DFT (PBE) predicts that BaLa2V5 intermetallic (P63/mmc) has a formation energy of 0.56 eV/atom.
SCAN predicts that the ruthenium titanium sulfide RuTiS4 (Cmmm) (remark: doubtful: it includes the strain energy of another functional's geometry) has a formation energy of -0.81 eV/atom.
PW91 predicts that ordered Ga0.875Al0.125As (P3m1) (remark: doubtful: it includes the strain energy of another functional's geometry) has a formation energy of -0.35 eV/atom.
PW91 predicts that the tin zirconium titanium oxide Sn2ZrTiO6 (R3m) (remark: doubtful: it includes the strain energy of another functional's geometry) has a formation energy of -2.40 eV/atom.